Crystal	Space group	Case	Functional	Remark	Result	expt.
Ca3EuBr8	R-3m	at 300 K	r2SCAN+rVV10	-	lattice thermal conductivity 1.4 W/(m K); isotopically pure lattice thermal conductivity 1.4 W/(m K); lattice thermal conductivity in 100 nm grains 1.3 W/(m K); lattice thermal diffusivity 1.1 mm²/s; isochoric heat capacity 1.22 MJ/(m³ K); heat capacity weighted anharmonic linewidth percent of frequency 4.3	-
monoclinic CuGeSiP$_{3}$	#8	absolute temperature 300 K	r²SCAN	-	lattice thermal conductivity 28 W/(m K); isotopically pure lattice thermal conductivity 29 W/(m K); lattice thermal conductivity in 100 nm grains 9.4 W/(m K); lattice thermal diffusivity 15 mm²/s; isochoric heat capacity 1.91 MJ/(m³ K); heat capacity weighted anharmonic linewidth percent of frequency 0.76	-
monoclinic KNdSiS$_{4}$	#4	absolute temperature 600 K	r2SCAN+rVV10	-	lattice thermal conductivity (a) 0.68 W/(m K); lattice thermal conductivity (b) 0.71 W/(m K); lattice thermal conductivity (c) 0.45 W/(m K)	-
Sr3AsP	P21/c	at 600 K	r2SCAN+rVV10	-	lattice thermal conductivity 0.88 W/(m K); isotopically pure lattice thermal conductivity 0.88 W/(m K); lattice thermal conductivity in 100 nm grains 0.76 W/(m K); lattice thermal diffusivity 0.68 mm²/s; isochoric heat capacity 1.30 MJ/(m³ K); heat capacity weighted anharmonic linewidth percent of frequency 4.7	-
CoGaCrO4	P4122	at 300 K	r2SCAN+U	-	lattice thermal conductivity 26 W/(m K); isotopically pure lattice thermal conductivity 26 W/(m K); lattice thermal conductivity in 100 nm grains 9.5 W/(m K); lattice thermal diffusivity 8.7 mm²/s; isochoric heat capacity 2.95 MJ/(m³ K); heat capacity weighted anharmonic linewidth percent of frequency 0.97	-
tetragonal ScGeTaO$_{6}$	#102	absolute temperature 600 K	r²SCAN	-	lattice thermal conductivity (a) 5.4 W/(m K); lattice thermal conductivity (b) 5.4 W/(m K); lattice thermal conductivity (c) 4.6 W/(m K)	-
hexagonal CuAuAl$_{2}$O$_{4}$	#187	absolute temperature 300 K	r²SCAN	-	lattice thermal conductivity 35 W/(m K); isotopically pure lattice thermal conductivity 35 W/(m K); lattice thermal conductivity in 100 nm grains 21 W/(m K); lattice thermal diffusivity 12 mm²/s; isochoric heat capacity 2.84 MJ/(m³ K); heat capacity weighted anharmonic linewidth percent of frequency 1.2	-
cubic RhAsSe	#198	absolute temperature 600 K	r²SCAN	-	lattice thermal conductivity 13 W/(m K); isotopically pure lattice thermal conductivity 13 W/(m K); lattice thermal conductivity in 100 nm grains 8.7 W/(m K); lattice thermal diffusivity 5.6 mm²/s; isochoric heat capacity 2.29 MJ/(m³ K); heat capacity weighted anharmonic linewidth percent of frequency 0.42	-
Mg3SeO6	R-3	at 600 K	r²SCAN	-	lattice thermal conductivity (a) 5.7 W/(m K); lattice thermal conductivity (b) 5.7 W/(m K); lattice thermal conductivity (c) 6.1 W/(m K)	-
monoclinic strontium germanate	#15	absolute temperature 600 K	r²SCAN	-	lattice thermal conductivity 1.3 W/(m K); isotopically pure lattice thermal conductivity 1.3 W/(m K); lattice thermal conductivity in 100 nm grains 1.3 W/(m K); lattice thermal diffusivity 0.52 mm²/s; isochoric heat capacity 2.54 MJ/(m³ K); heat capacity weighted anharmonic linewidth percent of frequency 7.9	-
monoclinic Ca$_{6}$Se$_{5}$S	#12	absolute temperature 300 K	r2SCAN+rVV10	-	lattice thermal conductivity (a) 10 W/(m K); lattice thermal conductivity (b) 9.7 W/(m K); lattice thermal conductivity (c) 10 W/(m K)	-
orthorhombic LaCrOS$_{2}$	#62	absolute temperature 300 K	r²SCAN	-	lattice thermal conductivity (a) 5.2 W/(m K); lattice thermal conductivity (b) 12 W/(m K); lattice thermal conductivity (c) 4.1 W/(m K)	-
rhombohedral K$_{2}$Hf$_{3}$OF$_{12}$	#166	absolute temperature 300 K	r²SCAN	-	lattice thermal conductivity (a) 2.0 W/(m K); lattice thermal conductivity (b) 2.0 W/(m K); lattice thermal conductivity (c) 0.75 W/(m K)	-
monoclinic yttrium oxide	-	absolute temperature 600 K	r²SCAN	-	lattice thermal conductivity (a) 2.4 W/(m K); lattice thermal conductivity (b) 2.7 W/(m K); lattice thermal conductivity (c) 2.3 W/(m K)	-
orthorhombic LaMgB$_{3}$O$_{7}$	#67	absolute temperature 300 K	r²SCAN	-	lattice thermal conductivity 9.9 W/(m K); isotopically pure lattice thermal conductivity 10 W/(m K); lattice thermal conductivity in 100 nm grains 6.9 W/(m K); lattice thermal diffusivity 3.8 mm²/s; isochoric heat capacity 2.59 MJ/(m³ K); heat capacity weighted anharmonic linewidth percent of frequency 1.1	-
LaV3O9	P21/m	at 600 K	r²SCAN	-	lattice thermal conductivity 1.4 W/(m K); isotopically pure lattice thermal conductivity 1.4 W/(m K); lattice thermal conductivity in 100 nm grains 1.3 W/(m K); lattice thermal diffusivity 0.50 mm²/s; isochoric heat capacity 2.81 MJ/(m³ K); heat capacity weighted anharmonic linewidth percent of frequency 6.5	-
NZP-type BaTi$_{4}$(PO$_{4}$)$_{6}$	-	absolute temperature 600 K	r²SCAN	-	lattice thermal conductivity 1.4 W/(m K); isotopically pure lattice thermal conductivity 1.4 W/(m K); lattice thermal conductivity in 100 nm grains 1.4 W/(m K); lattice thermal diffusivity 0.52 mm²/s; isochoric heat capacity 2.70 MJ/(m³ K); heat capacity weighted anharmonic linewidth percent of frequency 5.8	-
monoclinic PdGeSe$_{3}$	#12	absolute temperature 300 K	r2SCAN+rVV10	-	lattice thermal conductivity 7.3 W/(m K); isotopically pure lattice thermal conductivity 7.7 W/(m K); lattice thermal conductivity in 100 nm grains 4.9 W/(m K); lattice thermal diffusivity 4.6 mm²/s; isochoric heat capacity 1.59 MJ/(m³ K); heat capacity weighted anharmonic linewidth percent of frequency 0.81	-
ZnIn2TeS3	P2/m	at 300 K	r2SCAN+rVV10	-	lattice thermal conductivity 4.2 W/(m K); isotopically pure lattice thermal conductivity 4.2 W/(m K); lattice thermal conductivity in 100 nm grains 2.4 W/(m K); lattice thermal diffusivity 2.7 mm²/s; isochoric heat capacity 1.52 MJ/(m³ K); heat capacity weighted anharmonic linewidth percent of frequency 2.1	-
monoclinic Cu$_{2}$Mn$_{3}$O$_{8}$	#12	absolute temperature 300 K	r2SCAN+U	-	lattice thermal conductivity (a) 10 W/(m K); lattice thermal conductivity (b) 16 W/(m K); lattice thermal conductivity (c) 16 W/(m K)	-
trigonal CdCo$_{2}$F$_{6}$	#162	absolute temperature 300 K	r2SCAN+U	-	lattice thermal conductivity (a) 5.3 W/(m K); lattice thermal conductivity (b) 5.3 W/(m K); lattice thermal conductivity (c) 4.5 W/(m K)	-
L21 Fe$_{2}$TaAl	-	absolute temperature 600 K	r²SCAN	-	lattice thermal conductivity 16 W/(m K); isotopically pure lattice thermal conductivity 16 W/(m K); lattice thermal conductivity in 100 nm grains 8.9 W/(m K); lattice thermal diffusivity 5.1 mm²/s; isochoric heat capacity 3.17 MJ/(m³ K); heat capacity weighted anharmonic linewidth percent of frequency 0.69	-
rhombohedral NdOF	R-3m	at 600 K	r²SCAN	-	lattice thermal conductivity 3.9 W/(m K); isotopically pure lattice thermal conductivity 3.9 W/(m K); lattice thermal conductivity in 100 nm grains 3.0 W/(m K); lattice thermal diffusivity 1.5 mm²/s; isochoric heat capacity 2.65 MJ/(m³ K); heat capacity weighted anharmonic linewidth percent of frequency 4.8	-
monoclinic GaAl$_{3}$N$_{4}$	#8	absolute temperature 600 K	r²SCAN	-	lattice thermal conductivity (a) 50 W/(m K); lattice thermal conductivity (b) 69 W/(m K); lattice thermal conductivity (c) 55 W/(m K)	-
CaTiO3	P21/c	at 600 K	r²SCAN	-	lattice thermal conductivity 2.6 W/(m K); isotopically pure lattice thermal conductivity 2.6 W/(m K); lattice thermal conductivity in 100 nm grains 2.3 W/(m K); lattice thermal diffusivity 0.87 mm²/s; isochoric heat capacity 2.97 MJ/(m³ K); heat capacity weighted anharmonic linewidth percent of frequency 5.8	-
KCaBe2(BO3)2F	P-31c	at 300 K	r²SCAN	-	lattice thermal conductivity (a) 5.3 W/(m K); lattice thermal conductivity (b) 5.3 W/(m K); lattice thermal conductivity (c) 3.2 W/(m K)	-
MgV2O5	Cmcm	at 600 K	r2SCAN+U	-	lattice thermal conductivity 3.2 W/(m K); isotopically pure lattice thermal conductivity 3.3 W/(m K); lattice thermal conductivity in 100 nm grains 2.7 W/(m K); lattice thermal diffusivity 1.1 mm²/s; isochoric heat capacity 2.97 MJ/(m³ K); heat capacity weighted anharmonic linewidth percent of frequency 6.2	-
orthorhombic TaNiS$_{5}$	#63	absolute temperature 600 K	r2SCAN+rVV10	metallic, and in good metals electrons carry most of the heat; the lattice part leaves out scattering by electrons, so may be too high	lattice thermal conductivity (a) 11 W/(m K); lattice thermal conductivity (b) 1.3 W/(m K); lattice thermal conductivity (c) 5.3 W/(m K)	-
orthorhombic MgTaNbO$_{6}$	#18	absolute temperature 600 K	r²SCAN	-	lattice thermal conductivity 3.1 W/(m K); isotopically pure lattice thermal conductivity 3.1 W/(m K); lattice thermal conductivity in 100 nm grains 2.5 W/(m K); lattice thermal diffusivity 0.93 mm²/s; isochoric heat capacity 3.34 MJ/(m³ K); heat capacity weighted anharmonic linewidth percent of frequency 3.6	-
monoclinic Cs$_{2}$GeSe$_{4}$	#12	absolute temperature 300 K	r2SCAN+rVV10	-	lattice thermal conductivity 0.49 W/(m K); isotopically pure lattice thermal conductivity 0.49 W/(m K); lattice thermal conductivity in 100 nm grains 0.42 W/(m K); lattice thermal diffusivity 0.44 mm²/s; isochoric heat capacity 1.12 MJ/(m³ K); heat capacity weighted anharmonic linewidth percent of frequency 3.7	-
trigonal Sr$_{3}$Mg$_{2}$Cu$_{2}$As$_{4}$	#164	absolute temperature 300 K	r²SCAN	-	lattice thermal conductivity (a) 4.4 W/(m K); lattice thermal conductivity (b) 4.4 W/(m K); lattice thermal conductivity (c) 3.2 W/(m K)	-
chalcopyrite CdGeP2	I-42d	at 300 K	r²SCAN	-	lattice thermal conductivity 14 W/(m K); isotopically pure lattice thermal conductivity 15 W/(m K); lattice thermal conductivity in 100 nm grains 4.6 W/(m K); lattice thermal diffusivity 8.6 mm²/s; isochoric heat capacity 1.65 MJ/(m³ K); heat capacity weighted anharmonic linewidth percent of frequency 0.68	thermal conductivity 11 W/(m K) (chalcopyrite, 300 K)